A neutral vacant oxygen site (site 2 of 2) in magnesium aluminum niobium oxide Mg2AlNbO6 (R3) (40-atom supercell) was studied in DFT-LDA, where its mean outward relaxation of the nearest neighbours around the defect equals 0.004 angstrom and its largest displacement of a host atom equals 0.077 angstrom. A neutral vacant bismuth site in YRuBi intermetallic (F-43m) (24-atom supercell) was studied in DFT (PBE), where its mean outward relaxation of the nearest neighbours around the defect equals 0.181 angstrom and its largest displacement of a host atom equals 0.280 angstrom. Within r2SCAN meta-GGA, a neutral vacant aluminum site (site 2 of 2) in scandium aluminum indium oxide ScAl2InO6 (R3) (40-atom supercell) is found to have a mean outward relaxation of the nearest neighbours around the defect of 0.205 angstrom and a largest displacement of a host atom of 0.407 angstrom. Within DFT (PBEsol), neutral antisite sulfur on the tellurium sublattice (site 2 of 3) in Mg2Zn4S3Te3 (P3m1) (36-atom supercell) is found to have a mean outward relaxation of the nearest neighbours around the defect of -0.236 angstrom and a largest displacement of a host atom of 0.324 angstrom. Within DFT (PBE), a neutral vacant tin site in Zn2SnGeO6 (R3) (40-atom supercell) is found to have a mean outward relaxation of the nearest neighbours around the defect of 0.144 angstrom and a largest displacement of a host atom of 0.461 angstrom. A neutral Nb vacancy in TiNbMoSi6 (P2) (36-atom cell) was studied in r2SCAN meta-GGA, where its mean outward relaxation of the nearest neighbours around the defect equals -0.071 angstrom and its largest displacement of a host atom equals 0.158 angstrom. Neutral antisite indium on the cadmium sublattice in spinel cadmium indate (28-atom supercell) was studied in DFT (PBE), where its mean outward relaxation of the nearest neighbours around the defect equals -0.083 angstrom and its largest displacement of a host atom equals 0.085 angstrom. A neutral vacant iridium site in C15 ScIr2 (Fd-3m) (24-atom supercell) was studied in DFT (PBEsol), where its mean outward relaxation of the nearest neighbours around the defect equals -0.030 angstrom and its largest displacement of a host atom equals 0.033 angstrom. Within DFT (PBEsol), a neutral O vacancy (site 7 of 8) in Al2TaVO8 (Cm) (36-atom cell) is found to have a mean outward relaxation of the nearest neighbours around the defect of 0.306 angstrom and a largest displacement of a host atom of 0.306 angstrom. Within r2SCAN meta-GGA, a neutral vacant carbon site (next to 5 Hf and 1 Ti) in TiHf2C2N (I4mm) (30-atom supercell) is found to have a mean outward relaxation of the nearest neighbours around the defect of 0.075 angstrom and a largest displacement of a host atom of 0.151 angstrom. A neutral vacant sulfur site (site 1 of 3) in TaMoS3Te (P3m1) (24-atom supercell) was studied in PBE+D3(BJ), where its mean outward relaxation of the nearest neighbours around the defect equals -0.009 angstrom and its largest displacement of a host atom equals 0.056 angstrom. Within DFT (PBE), neutral antisite nitrogen on the carbon sublattice in calcium cyanamide (CaCN2) (R-3m) (32-atom supercell) is found to have a mean outward relaxation of the nearest neighbours around the defect of -0.003 angstrom and a largest displacement of a host atom of 0.017 angstrom. A neutral vacant antimony site in dyscrasite (Ag3Sb) (Pmm2) (32-atom supercell) was studied in DFT (PBE), where its mean outward relaxation of the nearest neighbours around the defect equals -0.092 angstrom and its largest displacement of a host atom equals 0.336 angstrom. A neutral vacant cadmium site (next to 3 S and 1 Se) in Cd3S2Se (P3m1) (24-atom supercell) was studied in DFT (PBEsol), where its mean outward relaxation of the nearest neighbours around the defect equals -0.128 angstrom and its largest displacement of a host atom equals 0.275 angstrom. Neutral antisite zinc on the magnesium sublattice (site 2 of 3) in ordered Mg0.75Zn0.25F2 (Pmmm) (36-atom supercell) was studied in DFT (PBE), where its mean outward relaxation of the nearest neighbours around the defect equals 0.034 angstrom and its largest displacement of a host atom equals 0.042 angstrom. A neutral vacant zirconium site in zirconium disilicide (ZrSi2) (Fddd) (36-atom supercell) was studied in DFT (PBE), where its mean outward relaxation of the nearest neighbours around the defect equals -0.022 angstrom and its largest displacement of a host atom equals 0.150 angstrom. Neutral antisite gallium on the phosphorus sublattice (site 2 of 5) in ordered In0.8Ga0.2P (Cm) (30-atom supercell) was studied in DFT (PBEsol), where its mean outward relaxation of the nearest neighbours around the defect equals 0.050 angstrom and its largest displacement of a host atom equals 0.126 angstrom. A neutral vacant scandium site in ScGe2SbTe5 (P3m1) (36-atom supercell) was studied in rev-vdW-DF2, where its mean outward relaxation of the nearest neighbours around the defect equals -0.051 angstrom and its largest displacement of a host atom equals 0.691 angstrom. Within r2SCAN meta-GGA, a neutral Al vacancy (next to 3 As and 1 Sb) in Al3As2Sb (P3m1) (54-atom cell) is found to have a mean outward relaxation of the nearest neighbours around the defect of -0.182 angstrom and a largest displacement of a host atom of 0.523 angstrom. A neutral vacant silicon site (site 2 of 2) in Pd6Si2Ge (P3) (27-atom supercell) was studied in DFT (PBEsol), where its mean outward relaxation of the nearest neighbours around the defect equals -0.054 angstrom and its largest displacement of a host atom equals 0.224 angstrom. Within DFT (PBE), a neutral vacant sodium site in O3-sodium cobalt oxide (R-3m) (28-atom supercell) is found to have a mean outward relaxation of the nearest neighbours around the defect of 0.035 angstrom and a largest displacement of a host atom of 0.103 angstrom. A neutral O vacancy (5-fold site) in HgBa2CuO4 (P4/mmm) (32-atom cell) was studied in DFT (PBEsol), where its mean outward relaxation of the nearest neighbours around the defect equals -0.113 angstrom and its largest displacement of a host atom equals 0.146 angstrom. A neutral Ge vacancy (site 2 of 3) in Sn2Ge3Si7 (P3m1) (36-atom cell) was studied in r2SCAN meta-GGA, where its mean outward relaxation of the nearest neighbours around the defect equals -0.155 angstrom and its largest displacement of a host atom equals 0.373 angstrom. Neutral antisite tantalum on the silicon sublattice (site 1 of 3) in TaSiC2 (P3m1) (36-atom supercell) was studied in DFT (PBE), where its mean outward relaxation of the nearest neighbours around the defect equals 0.145 angstrom and its largest displacement of a host atom equals 0.202 angstrom. Neutral antisite rubidium on the potassium sublattice in ordered K0.5Rb0.5Au (Fm-3m) (32-atom supercell) was studied in r2SCAN meta-GGA, where its mean outward relaxation of the nearest neighbours around the defect equals 0.055 angstrom and its largest displacement of a host atom equals 0.055 angstrom. A neutral As vacancy (site 3 of 5) in Ga6PAs5 (P3m1) (36-atom cell) was studied in DFT (PBEsol), where its mean outward relaxation of the nearest neighbours around the defect equals -0.333 angstrom and its largest displacement of a host atom equals 0.406 angstrom. Neutral antisite magnesium on the zinc sublattice in ordered Mg0.2Zn0.8O (I-4) (30-atom supercell) was studied in DFT (PBEsol), where its mean outward relaxation of the nearest neighbours around the defect equals -0.009 angstrom and its largest displacement of a host atom equals 0.016 angstrom. A neutral vacant tellurium site in β-tin(II) telluride (32-atom supercell) was studied in DFT (PBEsol), where its mean outward relaxation of the nearest neighbours around the defect equals -0.166 angstrom and its largest displacement of a host atom equals 0.607 angstrom. A neutral vacant cobalt site (next to 1 P, 3 Sb and 4 Zr) in Zr2Co2PSb (R3m) (24-atom supercell) was studied in DFT (PBE), where its mean outward relaxation of the nearest neighbours around the defect equals -0.038 angstrom and its largest displacement of a host atom equals 0.170 angstrom. A neutral vacant nitrogen site (site 5 of 5) in yttrium scandium aluminum nitride YSc3AlN5 (R3m) (30-atom supercell) was studied in r2SCAN meta-GGA, where its mean outward relaxation of the nearest neighbours around the defect equals 0.097 angstrom and its largest displacement of a host atom equals 0.103 angstrom. Within DFT-LDA, a neutral vacant scandium site in scandium zirconium carbide ScZr2C3 (I4/mmm) (30-atom supercell) is found to have a mean outward relaxation of the nearest neighbours around the defect of 0.129 angstrom and a largest displacement of a host atom of 0.141 angstrom. A neutral vacant oxygen site in α-cristobalite silica (P4_12_12) (24-atom supercell) was studied in DFT (PBEsol), where its mean outward relaxation of the nearest neighbours around the defect equals -0.298 angstrom and its largest displacement of a host atom equals 0.832 angstrom.